Calculated properties

[r2SCAN+U] K2Co2O5 in R-3m: cell volume per atom = 16.0 Å³ per atom
[r2SCAN+U] Ni3Li7O10 in C2/m (remark: the magnetic order is undecided): largest local moment = 0.40 μ_B, magnetisation μ_0M = 0.07 T, energy of the lowest non-ferromagnetic order relative to the ferromagnetic state = 0.0 meV per magnetic atom
[r2SCAN+U] Mn11SiO24 in P2: cell volume per atom = 9.0 Å³ per atom
[r2SCAN] TiH in Ibam: magnetization M = 0.00 Bohr magnetons per atom